First-principles data

SevenNet-l3i5 (machine-learned potential) run on Hf4CaS8 [R-3m, No. 166], neutral hafnium vacancy (site 2 of 2), 26-atom supercell, referenced to the pure elements finished: defect formation energy = 5.35 eV
DFT-PBEsol run on Fe2O3 [R-3c, No. 167], copper atom occupying an iron lattice site, 1 of 16 replaced (remark: doubtful: the cells may be in different spin or electronic states, so their differences needn't come from the stated change) finished: density of states within about 0.4 eV of the Fermi level = 0.737 states/eV per atom
DFT-PBEsol run on SnPbSSe [Cm, No. 8] finished: transverse speed of sound in a polycrystal = 1.617 km/s, elastic Debye temperature = 181.9 K
OFR2 run on ZnPd4Ba2As3 [P-4m2, No. 115], neutral zinc-on-arsenic antisite (5-fold site), cell size N_atoms = 30 finished: density of states within about 0.4 eV of the Fermi level = 0.457 states/eV per atom
HSE03 run on Mg3Pd4Al2 [P-3m1], (11-20) surface, 8.7 Å film (remark: doubtful) finished: density of states within about 0.2 eV of the Fermi level = 0.406 states/eV per atom
DFT-PBEsol run on Ru3Sc3BP2 [P-62m, No. 189] finished: density of states within about 0.4 eV of the Fermi level = 0.262 states/eV per atom
DFT (r2SCAN) run on AlScBi2O6 [R3, No. 146] finished: mean electron mass = 0.55 m_e
r2SCAN+SOC run on (100)-oriented Zn2Rh2Ba surface [I4/mmm, No. 139], t_film = 11.2 Å (remark: doubtful: it includes the strain energy of another functional's geometry) finished: surface energy = 1.09 J/m2
DFT (r2SCAN) run on (10-10)-oriented In2Hf4BN surface [P-3m1, No. 164], t_film = 11.5 Å finished: work function = 3.77 eV
DFT (r2SCAN) run on AlGa2PAs2 [Imm2, No. 44] finished: hole mass (harmonic mean over directions) = 0.207 m_e
WC run on AgNaN2O4 [Fdd2, No. 43], neutral oxygen vacancy (3-fold site), cell size N_atoms = 32 finished: net spin moment of the cell = 2 μB, largest spin moment on one atom = 0.997 μB
DFT-PBEsol run on Bi2CuO4 [P4/ncc], Se substituting for O, 1 in 16 (remark: not the ground state) finished: substitution energy = 2.82 eV
BEEF-vdW run on (001)-oriented VAlO4 surface [C2/m, No. 12], t_film = 6.0 Å finished: electron affinity = 4.91 eV
DFT-PBEsol run on ordered Rb0.5Li0.5HBrCl [C2, No. 5] finished: density = 2.749 g/cm³, mean distance to the nearest neighbour = 1.921 Å, lattice constant a = 10.23 Å, lattice constant b = 7.836 Å, lattice constant c = 5.863 Å, β of the conventional cell = 123.3 °
DFT-PBEsol run on GaZn3Pd4Ba2 [P-4m2, No. 115], neutral gallium-on-zinc antisite (4-fold site), 30-atom supercell, referenced to the pure elements finished: defect formation energy = -0.37 eV
mBEEF run on ordered Hf0.5Ti0.5NiCuGa [P-4m2, No. 115], neutral hafnium-on-copper antisite, 32-atom supercell, referenced to the pure elements (remark: doubtful: it includes the strain energy of another functional's geometry) finished: defect formation energy = 1.37 eV